DFT results

La<sub>6</sub>In<sub>2</sub>Sb, (10-10) film, ca. 8 Å thick, in the ordered crystal's own setting, outermost In sites occupied by Al by GGA-PBEsol -> average nearest-neighbor distance ⟨d<sub>NN</sub>⟩ 3.152 angstrom, vertical distance between the top and bottom atoms 5.423 angstrom, distance from a substituent to the closest unsubstituted atom of the slab 3.029 angstrom
tetragonal TiV<sub>2</sub>Cr (110) surface (space group P4/mmm), 4.1 Å thick film by r²SCAN -> DOS near E<sub>F</sub> (about ±0.2 eV) 1.328 states/eV per atom
hexagonal RuCo<sub>5</sub>Cu<sub>2</sub> (space group P-6m2), Mn<sub>Co</sub> (site 2 of 3), 20% Mn-doped by HSE -> DOS near E<sub>F</sub> (about ±0.4 eV) 0.396 states/eV per atom, spin polarization near the Fermi level -32.38 %, total spin moment per cell 11.86 μB, highest spin moment of any atom 3.584 μB
Cr2MoVN4 (space group P-6m2), (11-20) surface, 5.5 Å film by r²SCAN -> DOS near E<sub>F</sub> (about ±0.2 eV) 0.689 states/eV per atom
orthorhombic Al<sub>2</sub>PAs (space group Pca2<sub>1</sub>) by GGA-PBEsol -> E<sub>form</sub> -0.38 eV per atom
tetragonal Zr<sub>5</sub>Co<sub>2</sub>Ga (space group I4/mcm) by MS-PBEl -> DOS near E<sub>F</sub> (about ±0.4 eV) 1.121 states/eV per atom
MnFeAl12 (space group Amm2), neutral Al vacancy (next to 9 Al, 1 Fe and 1 Mn), 28-atom cell by GGA-PBEsol -> DOS near E<sub>F</sub> (about ±0.4 eV) 0.376 states/eV per atom
monoclinic In<sub>7</sub>GaAsSb<sub>7</sub> (space group Cm), neutral Vac<sub>Sb</sub> (site 6 of 7), 48-atom supercell, elemental reference states by GGA-PBEsol (remark: doubtful) -> defect formation energy 2.41 eV
monoclinic Hg<sub>2</sub>Mg<sub>3</sub>STe<sub>2</sub>Se<sub>2</sub> (space group Pm) by r²SCAN -> E<sub>form</sub> -0.83 eV per atom
tetragonal MgPt<sub>4</sub>PdSb (space group P4/mmm), neutral Sb<sub>Pt</sub>, 28-atom supercell, elemental reference states by revTPSS (remark: doubtful: it includes the strain energy of another functional's geometry) -> defect formation energy 0.54 eV
Al8P3As2Sb3 (space group Cm) by r²SCAN -> lattice parameter a 26.86 angstrom, length of lattice vector b 4.090 angstrom, cell parameter along the c axis 7.090 angstrom
orthorhombic U<sub>3</sub>O<sub>8</sub> (space group Cmcm), Hf<sub>U</sub> (site 1 of 3), 1 out of 12 by GGA-PBEsol -> total spin moment per cell 6 μB, highest spin moment of any atom 0.681 μB
orthorhombic Rb<sub>2</sub>PdSe<sub>2</sub> (space group Immm), neutral Vac<sub>Rb</sub>, 35-atom supercell, elemental reference states by HSE (remark: doubtful: it includes the strain energy of another functional's geometry) -> defect formation energy 2.77 eV
tetragonal Nb<sub>5</sub>Te<sub>4</sub> (space group I4/m), Ga<sub>Nb</sub> (12-fold site), 1 out of 25 by r²SCAN+D3(BJ)-ATM -> substitutional energy 0.32 eV
tetragonal TiTaWRu (110) surface (space group P4mm), 8.9 Å thick film by r²SCAN -> work function 4.62 eV
TaW3 (space group Immm), (010) surface, 9.0 Å film by HSE (remark: doubtful: it includes the strain energy of another functional's geometry) -> γ<sub>surf</sub> 3.55 J/m²
cubic CrMnIrSi (110) surface (space group F-43m), 8.2 Å thick film by GGA-PBEsol (remark: doubtful) -> work function 4.83 eV
Mg3Zn5S5Se3 (space group P3m1), neutral Zn vacancy (site 1 of 5), 64-atom cell, from the pure elements by PET-OMat-S (machine-learned potential) -> defect formation energy 2.90 eV
orthorhombic Hg<sub>4</sub>SSe<sub>3</sub> (space group Pmm2), As<sub>Se</sub> (site 1 of 2), 1 out of 12 by GGA-PBEsol -> substitutional energy 1.07 eV
monoclinic Ag<sub>4</sub>Hg<sub>2</sub>SiGeS<sub>8</sub> (space group Pm) by GGA-PBEsol -> E<sub>form</sub> -0.31 eV per atom
cubic ZrAuCu<sub>4</sub> (space group F-43m), neutral Vac<sub>Zr</sub>, simulation box of 24 atoms by r²SCAN -> DOS near E<sub>F</sub> (about ±0.4 eV) 0.448 states/eV per atom
Ti4TaGe3 (space group I4/mcm), neutral Ge vacancy (next to 2 Ta and 8 Ti), 32-atom cell by GGA-PBEsol -> DOS near E<sub>F</sub> (about ±0.4 eV) 0.920 states/eV per atom
monoclinic LiCoPO<sub>4</sub> (space group C2/c), neutral Li<sub>P</sub>, 42-atom supercell, elemental reference states by HSE (remark: doubtful: it includes the strain energy of another functional's geometry) -> defect formation energy 8.66 eV
rhombohedral NdAlH<sub>6</sub> (11-20) surface (space group R-3m), 15.7 Å thick film by v2-sregTM (remark: doubtful) -> net magnetic moment μ 0.38 Bohr magnetons per atom
tetragonal Rb<sub>2</sub>ZrCl<sub>4</sub>Br<sub>2</sub> (space group I4/m) by GGA-PBEsol -> E<sub>form</sub> -1.94 eV per atom
orthorhombic Hf<sub>3</sub>ZrCo<sub>2</sub> (space group Pmc2<sub>1</sub>), Rh<sub>Co</sub> (next to 5 Hf and 2 Zr), 1 out of 8 by HSE -> DOS near E<sub>F</sub> (about ±0.4 eV) 0.528 states/eV per atom
IrCoPbO6 (space group P312), neutral Pb interstitial, 27-atom cell by HSE -> DOS near E<sub>F</sub> (about ±0.4 eV) 0.217 states/eV per atom
cubic Ta<sub>3</sub>Zn<sub>2</sub>N (space group P4<sub>1</sub>32), C<sub>N</sub>, 1 out of 4 by r²SCAN+D3(BJ) -> substitutional energy 1.48 eV
triclinic SiGe (space group P1) by r²SCAN -> lattice parameter a 3.924 angstrom, length of lattice vector b 6.791 angstrom, cell parameter along the c axis 11.76 angstrom
NaBa<sub>2</sub>RuO<sub>6</sub>, (110) film, thickness ≈ 12 Å, N substituted for the outermost O by GGA-PBEsol -> DOS near E<sub>F</sub> (about ±0.2 eV) 0.472 states/eV per atom, spin polarization near the Fermi level -48.41 %, highest spin moment of any atom 0.219 μB
ZnTa2O6 (space group P42/mnm), (001) surface, 4.6 Å film by OFR2 -> electron affinity 6.88 eV
monoclinic CsRbPdSe<sub>2</sub> (space group C2/m) by r²SCAN -> G<sub>Hill</sub> 11.97 GPa, Young's modulus E in the Hill approximation 31.57 GPa, mixing enthalpy with respect to Immm Rb<sub>2</sub>PdSe<sub>2</sub> and Immm Cs<sub>2</sub>PdSe<sub>2</sub> 6.770 meV per atom, Poisson's ratio (Voigt–Reuss–Hill average) 0.318, longitudinal sound velocity v<sub>l</sub> (polycrystalline) 2.960 km s⁻¹, polycrystalline transverse sound velocity 1.528 km s⁻¹